First-principles data

With r2SCAN+rVV10, we obtain for one Na atom on suspended single-layer 1H-MoS₂ containing one Mo vacancy (at the top of the penetration barrier) a distance from the sheet's mid-plane of 1.68 Å, a Bader charge of Na of 0.83 e, a Hirshfeld moment of Na of 0.00 μB, a net spin moment of 1 μB, a shortest Na-S distance of 2.41 Å and a deformation energy of the sheet of 1.21 eV.
With r2SCAN+rVV10, we obtain for one Mo atom on free-standing intact monolayer h-BN under 4% biaxial tension (at the top of the penetration barrier) a distance from the sheet's mid-plane of 0.48 Å, a Bader charge of Mo of 1.03 e, a Hirshfeld moment of Mo of 0.05 μB, a net spin moment of 0 μB, a shortest Mo-N distance of 1.94 Å and a shortest Mo-B distance of 1.98 Å.
Calculations on one Ga atom on free-standing monolayer 1H-WS2 with two S vacancies, one in each face and as close as they can be (where it lands) with r2SCAN+rVV10 (remark: this method missed its lab check) yield a distance from the sheet's mid-plane of 2.71 Å.
With r2SCAN+rVV10, we obtain for one Mg atom on free-standing monolayer 1T-PtSe2 with two Se vacancies, one in each face and as close as they can be (at the transition state for passing through) a distance from the sheet's mid-plane of 0.01 Å, a Bader charge of Mg of 1.64 e, a Hirshfeld moment of Mg of 0.00 μB, a net spin moment of 0 μB, a shortest Mg-Se distance of 2.44 Å and a shortest Mg-Pt distance of 2.51 Å.
With r2SCAN+rVV10, we obtain for one Ca atom on free-standing monolayer 1H-MoS2 with a 21.8° tilt boundary of pentagons and heptagons, with S-S bonds (where it lands) (remark: this method missed its lab check) a distance from the sheet's mid-plane of 2.94 Å.
Calculations on single Ir atom on suspended 1H-MoS₂ monolayer with a 21.8° 5-7 tilt grain boundary having Mo-Mo bonds (at its most stable site) with r2SCAN+rVV10 yield a distance from the sheet's mid-plane of 1.10 Å, a Bader charge of Ir of -0.23 e, a Hirshfeld moment of Ir of 0.00 μB, a net spin moment of 1 μB, a shortest Ir-S distance of 2.35 Å and a shortest Ir-Mo distance of 2.46 Å.
With r2SCAN+rVV10, we obtain for one Fe atom on defect-free freestanding single-layer 1H-WS₂ (in its adsorbed configuration) (remark: this method missed its lab check) a distance from the sheet's mid-plane of 2.52 Å.
Calculations on single-atom Ti on a suspended graphene monolayer with a 21.8° misorientation tilt grain boundary built from pentagons and heptagons (at the top of the penetration barrier) with r2SCAN+rVV10 yield a distance from the sheet's mid-plane of 0.35 Å, a Bader charge of Ti of 1.67 e, a Hirshfeld moment of Ti of 0.00 μB, a net spin moment of 0 μB, a shortest Ti-C distance of 1.82 Å and a deformation energy of the sheet of 7.97 eV.
Calculations on one tin atom on an unsupported, defect-free monolayer of 1T-HfSe₂ (in its adsorbed configuration) with r2SCAN+rVV10 (remark: this method missed its lab check) yield a distance from the sheet's mid-plane of 3.27 Å.
Calculations on one Ga atom on free-standing graphene with a six-atom hole (one ring) whose 6 rim atoms each carry one H (where it lands) with r2SCAN+rVV10 (remark: this method missed its lab check) yield a distance from the sheet's mid-plane of 2.02 Å.
With rev-vdW-DF2, we obtain for single Bi atom on freestanding 1H-TaS₂ monolayer with an S divacancy formed by removing the top and bottom S atoms of one column (at the top of the penetration barrier) a distance from the sheet's mid-plane of 0.19 Å, a Bader charge of Bi of -0.37 e, a Hirshfeld moment of Bi of 0.00 μB, a net spin moment of 0 μB, a shortest Bi-Ta distance of 2.63 Å and a deformation energy of the sheet of 2.47 eV.
With r2SCAN+rVV10, we obtain for one Pd atom on substrate-free monolayer 1H-WSe₂ with a W-centred vacancy complex that includes all six Se neighbours, three from each face (in its adsorbed configuration) (remark: this method missed its lab check) a distance from the sheet's mid-plane of 0.50 Å.
With r2SCAN+rVV10, we obtain for a single Fe atom on unsupported monolayer hexagonal BN with a six-atom ring hole passivated by 6 H, one per rim atom (in its adsorbed configuration) (remark: this method missed its lab check) a distance from the sheet's mid-plane of 1.50 Å.
Calculations on one Cr atom on free-standing intact monolayer h-BN under 4% biaxial tension (in its adsorbed configuration) with r2SCAN+rVV10 (remark: this method missed its lab check) yield a distance from the sheet's mid-plane of 2.50 Å.
With r2SCAN+rVV10, we obtain for one K atom on free-standing monolayer 1H-MoS2 with one Mo vacancy (where it lands) (remark: this method missed its lab check) a distance from the sheet's mid-plane of 3.91 Å.
Calculations on one Ta atom on free-standing pristine monolayer 1H-WSe2 (where it lands) with r2SCAN+rVV10 (remark: this method missed its lab check) yield a distance from the sheet's mid-plane of 3.21 Å.
Calculations on one Al atom on free-standing monolayer 1T-HfSe2 with two Se vacancies, one in each face and as close as they can be (where it lands) with r2SCAN+rVV10 (remark: this method missed its lab check) yield a distance from the sheet's mid-plane of 1.58 Å.
Calculations on single molybdenum atom on free-standing graphene with a divacancy whose 4 rim carbons each carry one H (at the top of the penetration barrier) with r2SCAN+rVV10 yield a distance from the sheet's mid-plane of 2.47 Å, a Bader charge of Mo of 0.63 e, a Hirshfeld moment of Mo of 4.45 μB, a net spin moment of 6 μB, a shortest Mo-H distance of 1.75 Å and a shortest Mo-C distance of 2.31 Å.
Calculations on Pd single atom on free-standing graphene with a V_C defect whose 3 nearest-neighbour atoms are substituted by N (at the top of the penetration barrier) with r2SCAN+rVV10 yield a distance from the sheet's mid-plane of 0.01 Å, a Bader charge of Pd of 0.73 e, a shortest Pd-N distance of 1.87 Å, a shortest Pd-C distance of 2.26 Å and a deformation energy of the sheet of 2.96 eV.
Calculations on lone aluminum adatom on suspended monolayer graphene with a carbon monovacancy (in its adsorbed configuration) with r2SCAN+rVV10 (remark: this method missed its lab check) yield a distance from the sheet's mid-plane of 1.12 Å.
With rev-vdW-DF2, we obtain for one Mg atom on defect-free freestanding single-layer 1H-TaS₂ (at the top of the penetration barrier) a distance from the sheet's mid-plane of 1.71 Å, a Bader charge of Mg of 1.61 e, a Hirshfeld moment of Mg of 0.00 μB, a net spin moment of 0 μB, a shortest Mg-S distance of 2.25 Å and a shortest Mg-Ta distance of 2.93 Å.
With r2SCAN+rVV10, we obtain for one Ag atom on defect-free freestanding single-layer 1H-WSe₂ (in its adsorbed configuration) (remark: this method missed its lab check) a distance from the sheet's mid-plane of 3.83 Å.
With rev-vdW-DF2, we obtain for one Li atom on free-standing pristine monolayer 1H-TaS2 (where it lands) (remark: the same calculation in r2SCAN+rVV10 missed its lab check) a distance from the sheet's mid-plane of 3.03 Å.
Calculations on one Ru atom on an unsupported 1H-MoS₂ monolayer in which a single Mo is replaced with Nb (in its adsorbed configuration) with r2SCAN+rVV10 (remark: this method missed its lab check) yield a distance from the sheet's mid-plane of 2.90 Å.
With r2SCAN+rVV10, we obtain for one Pd atom on an unsupported 1H-MoS₂ monolayer in which a single Mo is replaced with Re (at the top of the penetration barrier) a distance from the sheet's mid-plane of 0.00 Å, a Bader charge of Pd of 0.06 e, a Hirshfeld moment of Pd of 0.11 μB, a net spin moment of 1 μB, a shortest Pd-S distance of 2.31 Å and a shortest Pd-Re distance of 2.47 Å.
With r2SCAN+rVV10, we obtain for a lone W atom on free-standing graphene with a single C vacancy, strained by +4% biaxially (in its adsorbed configuration) (remark: this method missed its lab check) a distance from the sheet's mid-plane of 1.13 Å.
With r2SCAN+rVV10, we obtain for one Bi atom on suspended single-layer 1H-WSe₂ with two adjacent Se2 double vacancies, each an empty column (at the top of the penetration barrier) a distance from the sheet's mid-plane of 1.03 Å, a Bader charge of Bi of -0.12 e, a Hirshfeld moment of Bi of 0.03 μB, a net spin moment of 1 μB, a shortest Bi-W distance of 2.62 Å and a deformation energy of the sheet of 3.40 eV.
With r2SCAN+rVV10, we obtain for one Fe atom on suspended single-layer 1H-MoSe₂ with two adjacent Se2 double vacancies, each an empty column (in its adsorbed configuration) (remark: this method missed its lab check) a distance from the sheet's mid-plane of 1.41 Å.
Calculations on Ti adatom on freestanding h-BN monolayer with a B vacancy, biaxially stretched by 4% (at the top of the penetration barrier) with r2SCAN+rVV10 yield a distance from the sheet's mid-plane of 0.00 Å, a Bader charge of Ti of 1.68 e, a Hirshfeld moment of Ti of 0.91 μB, a net spin moment of 1 μB, a shortest Ti-N distance of 1.83 Å and a deformation energy of the sheet of 0.51 eV.
Calculations on one Sb atom on free-standing pristine monolayer 1H-WS2 (at the transition state for passing through) with r2SCAN+rVV10 yield a distance from the sheet's mid-plane of 0.97 Å, a Bader charge of Sb of 0.74 e, a Hirshfeld moment of Sb of 0.20 μB, a net spin moment of 1 μB, a shortest Sb-S distance of 2.34 Å and a shortest Sb-W distance of 2.53 Å.
With r2SCAN+rVV10, we obtain for single Cu atom on free-standing pristine h-BN monolayer (at the top of the penetration barrier) a distance from the sheet's mid-plane of 1.01 Å, a Bader charge of Cu of 0.59 e, a Hirshfeld moment of Cu of 0.09 μB, a net spin moment of 1 μB, a shortest Cu-N distance of 1.90 Å and a shortest Cu-B distance of 1.90 Å.
With r2SCAN+rVV10, we obtain for one Mo atom on free-standing monolayer 1H-MoS2 with two neighbouring empty S columns (at the transition state for passing through) (remark: a lower path may be missing) a distance from the sheet's mid-plane of 1.06 Å, a Bader charge of Mo of 0.52 e, a Hirshfeld moment of Mo of 0.00 μB, a net spin moment of 0 μB, a shortest Mo-Mo distance of 2.40 Å and a shortest Mo-S distance of 2.52 Å.